Computed values

One impact of a neutral 6.8 eV Xe atom on adsorbate-free Pt(111) (target at 0 K, bombarded at 45° to the normal, line of incidence 1.30 and 0.93 Å from two Pt atoms in the top surface plane, when the incident particle experiences the largest force) was studied in PBEsol on r²SCAN geometries (remark: not checked against measurements; one trajectory, not a mean), where its E_pot relative to the resting slab plus the isolated projectile equals 2.27 eV.